Calculations on a neutral missing gallium atom (VGa) (site 2 of 2) in GaBSb2 (#156) (periodic cell with 32 atoms) with revTPSS yield an average DOS within approximately ±0.4 eV of the Fermi level of 0.156 states/eV per atom.

With DFT-PBEsol, we obtain for the (100) surface of MgFeF4 (Cmmm) (13.3 Å film) a VBM depth below vacuum of 5.4 eV.

With MACE-MPA-0 (machine-learned potential), we obtain for the (001) face of B20 nickel monosilicide (#198) (slab thickness = 4.5 Å) a specific surface energy of 1.2 J/m².

With DFT-PBEsol, we obtain for the (11-20) face of ZnCdSeTe (#156) (slab thickness = 8.6 Å) a specific surface energy of 0.3 J/m².